Calculated properties

## TaNb2MoCo12 [I4mm], neutral Ta-on-Co antisite (site 1 of 4), 32-atom cell, from the pure elements
GGA-PBEsol results
defect formation energy: 1.2 eV

## rhombohedral PtTe [R-3m], Ru_Pt, 1 in 14
r2SCAN+rVV10 results
cell length a: 3.962 Å
c-axis length: 20.20 Å
mean dopant–neighbour distance over the 6 closest atoms: 2.643 Å
per-atom volume change ΔV/V0: -0.271 %

## tetragonal Li6CoO4 [P4_2/nmc], Cd_Li (site 2 of 2), 1 in 24
r2SCAN+rVV10 results
net magnetic moment of the simulation cell (spin only): 11 Bohr magnetons
maximum local spin moment: 2.476 Bohr magnetons

## BaCa2RuFe2O9 [P3m1]
HSE results
computed Eg: 0.0 eV